We ran PBEsol on CaMg2Sb2 in P-3m1 and found that its cell parameter a is 4.643 Å, its unit-cell parameter c is 7.464 Å, its mass density is 3.959 g/cm3, its average nearest-neighbor distance is 2.920 Å and its shortest interatomic contact is 2.843 Å. When it is measured, a = 4.66, c = 7.58 Å (Al2CaSi2 type, X-ray diffraction) and the density is 3.95 g/cm³ (Al2CaSi2 type, direct density measurement).